formula, symmetry, theory, heat of formation [eV per atom]
Rb2AgBiF6, Fm-3m, PET-MAD-S 1.6 (machine-learned potential), -2.46
CoFeAs, "F-43m, #216", PET-OMat-S (machine-learned potential), 0.01